LDA predicts that NaPbO2 (P4/mmm) (remark: doubtful: it includes the strain energy of another functional's geometry) has an energy of formation of -1.40 eV/atom.